Calculated properties

Calculations on an In atom (with a share of the trapped electrons; neighbours O at 2.10, 2.13, 2.31 and 2.34 Å; nearest metal Zn at 2.85 Å; 2.83 Å from the defect) at interstitial H (charge -1; as a hydroxyl; nearest metals Zn at 2.5 Å, Ga at 2.6 Å, Zn at 2.6 Å, Ga at 2.8 Å and In at 2.8 Å) in InGaZnO4 quenched into the amorphous state at 270 K ps⁻¹ with HSE06 ΔSCF on r2SCAN geometries (remark: not checked against measurements; a learned potential made the glass; it may ionize in a larger cell; metals trap two of the electrons, and in HSE06 such forms are almost never as stable as charge +1; without the cell's charged background, about 0.2 eV higher per unit of positive charge) yield an In 3d core-level shift (CLS) from the mean In binding energy in the pristine film of -0.90 eV. Calculations on the reaction CH3CCH* → CH3CC* + H* on Al/Ir-terminated IrAl(110) with harmonic transition-state theory on RPBE//rev-vdW-DF2 yield a log₁₀ of the forward rate constant k_f (s⁻¹) at 200 °C of -0.5, a log₁₀ of the forward rate constant k_f (s⁻¹) at 300 °C of 2.1, a log₁₀ of the forward rate constant k_f (s⁻¹) at 400 °C of 4.0, a lg(k_rev/s⁻¹) at 300 °C, site-normalised, unit coverages of 4.9 and a log10 of the reactive sticking probability at 300 °C of -0.4.